formula & space group & case & theory & energy relative to the unstrained cell [meV/atom] & mean in-plane stress, positive in tension [GPa] \\
\hline
In3Al2Sb3As2 & Cm, #8 & ε_biax = +2% in the (001) plane, all other strains zero & r2SCAN & 8.913 & 2.300 \\